Computed values

reaction Hf(N(CH3)2)2(NH)* → Hf(N(CH3)2)2* + NH* on Hf/N-terminated HfN(100) | rev-vdW-DF2 (remark: this method puts whole depositions too far uphill; the program warned about an electronic state) | reaction energy for separately adsorbed reactants and products: 1.54 eV
reaction Mo((CH3)3CN)* → Mo(CH3C(CH2)(CH3)N)* + H* on Mo(111) | RPBE//rev-vdW-DF2 (remark: this method puts whole depositions too far uphill) | reaction energy for separately adsorbed reactants and products: 0.05 eV
H2* → 2 H* on CH2CHCHCH2-precovered Ru(0001) (2.0 CH2CHCHCH2/nm²), simulation cell of 1.02 nm² in the surface plane | RPBE//rev-vdW-DF2 (remark: not checked against measurements; an adsorbed state may be short-lived) | reaction energy for separately adsorbed reactants and products: -0.68 eV
amorphous SiO2 surface with an OH density of 4.1 nm⁻², reaction O-[C3H9Si]* + Hf(NEtMe)4 → O-Hf(NEtMe)3* + [C3H9Si]NEtMe (Hf(NEtMe)4 = tetrakis(ethylmethylamido)hafnium) at a full inhibitor layer of (dimethylamino)trimethylsilane (bound by SiMe3(NMe2) + H* → SiC3H9* + C2H7N; 2.8 per nm²), lateral cell area: 1.45 nm² | r2SCAN+rVV10 (remark: not checked against measurements; one patch of a glass that a learned potential made; the slab has a lower form) | ΔE_r for forming the adsorbed products from the non-interacting reactants: -0.16 eV | E(separated products) − E(separated reactants): -0.23 eV
clean (110)-oriented InP surface, reaction Te (adatom) + P (top layer) → Te (top layer) + P (adatom) (an adatom's exchange into the top layer), 1.47 nm² slab cell | HSE06-D3(BJ)//r2SCAN+rVV10 (remark: not checked against measurements) | reaction energy ΔE: 0.66 eV | best-site reaction energy to the product, among the sites sampled: 0.50 eV
the reaction CH2CCH* → CHCCH* + H* on Rh(211) | optB88-vdW//rev-vdW-DF2 (remark: not checked against measurements) | reaction energy for separately adsorbed reactants and products: -0.11 eV
conversion of adsorbed NH2 and adsorbed oxygen into adsorbed NH and adsorbed OH on Cu(111) | RPBE//rev-vdW-DF2 (remark: not checked against measurements) | reaction energy for separately adsorbed reactants and products: -0.05 eV
reaction Ta((CH3)3CN)(N(CH3)2)* → Ta(N(CH3)2)* + (CH3)3CN* on Al-terminated Al3Ta(110) | optB88-vdW//rev-vdW-DF2 (remark: this method puts whole depositions too far uphill) | reaction energy for separately adsorbed reactants and products: 1.01 eV
elementary step AlBrCl* → AlBr* + Cl* on the Al-terminated (110) surface of γ-TiAl | rev-vdW-DF2 (remark: this method puts whole depositions too far uphill) | reaction energy for separately adsorbed reactants and products: 0.26 eV
elementary step MoO2(HCl)(NH)* → MoO2(NH)* + HCl* on the Mo/N termination of β-Mo2N(001) | rev-vdW-DF2 (remark: this method puts whole depositions too far uphill) | reaction energy for separately adsorbed reactants and products: -0.12 eV
hydrogenated amorphous silicon carbonitride (SiCN:H) with 39% H (modelled as Si36N22C28H54), reaction Si-H + HCl → Si-Cl + H2 of one molecule with one Si-H bond, at one 1.49 Å bond picked as typical, with the attacked Si bonded to 1 H, 2 N and 1 C, and the leaving H to 1 Si | PBE0-D3(BJ) on r2SCAN+rVV10 geometries (remark: the same calculation in r2SCAN+rVV10 missed its lab check on reaction energies; the glass is a bond-switching model) | E(reacted glass) + E(gas-phase by-product) − E(pristine glass) − E(gas-phase reactant): -0.91 eV
W native oxide, modeled as a-WO3 with 4.1 OH/nm², reaction O-H* + SiMe2(NMe2)2 → O-SiMe2(NMe2)* + HNMe2 (with further changes of bonds; SiMe2(NMe2)2 = bis(dimethylamino)dimethylsilane), lateral cell area: 1.46 nm² | HSE06-D3(BJ)//r2SCAN+rVV10 (remark: not checked against measurements; one patch of a glass that a learned potential made; other bonds change too) | ΔE_r for forming the adsorbed products from the non-interacting reactants: -2.31 eV | E(separated products) − E(separated reactants): -1.78 eV | ΔE_des (gaseous product): 0.53 eV
a-SiBCN (8 at.% H, Si28B24N54C8H10 supercell), reaction Si-N + NH3 → Si-NH2 + H-N of one molecule with one Si-N bond, for a single typical 1.74 Å bond, target Si 4-fold coordinated by N, leaving N attached to 1 B and 2 Si at 116° and 121° to the bond | r2SCAN on r2SCAN+rVV10 geometries (remark: the same calculation in r2SCAN+rVV10 missed its lab check on reaction energies; the glass is a bond-switching model; other bonds change too; this glass's gap and easiest reactions may be those of defects; the attacked bond doesn't fully break) | E(product) − E(empty glass) − E(free molecule): 1.94 eV
amorphous MgSiO3 network, reaction Si-O + HF → Si-F + H-O of one molecule with one Si-O bond, minimum over the sampled bonds of this type | PBE0-D3(BJ) on r2SCAN+rVV10 geometries (remark: the same calculation in r2SCAN+rVV10 missed its lab check on reaction energies; a learned potential made the glass; the search is unsure in glasses with a metal) | E(product) − E(empty glass) − E(free molecule): -1.05 eV
amorphous Si3N4 with 4.3 NH2 and 4.3 NH per nm², reaction N-H* + HfCp(NMe2)3 → N-Hf(C5H5)(NMe2)2* + HNMe2 (HfCp(NMe2)3 = (cyclopentadienyl)tris(dimethylamido)hafnium) at a full inhibitor layer of acetylacetone (enol) (bound by Hacac + NH2* → C5H7O2* + NH3; 3.4 per nm²), less one molecule per cell,, 1.16 nm² cell | rev-vdW-DF2//r2SCAN+rVV10 (remark: not checked against measurements; its edge-sharing tetrahedra may be unusually reactive; one patch of a glass that a learned potential made; the slab has a lower form) | E(separated products) − E(separated reactants): 0.87 eV
F-terminated Si(100)-(2×1), one F per dimer atom, etch step (*Si)2SiF2 + F(g) → (*Si)SiF3 + *Si• (F• breaking the Si-Si back bond; once the site has reacted with 1 F2), lateral cell area of 1.18 nm² | HSE06-D3(BJ)//r2SCAN+rVV10 with a CCSD(T) cluster correction (remark: not checked against measurements; its electronic state is in doubt) | ΔE_rxn (separated reactants → product): -3.99 eV